| Formula | Symmetry | Functional | Formation enthalpy [eV per atom] |
|---|---|---|---|
| trigonal BaCu2GeS4 | #152 | B3LYP | -1.0 |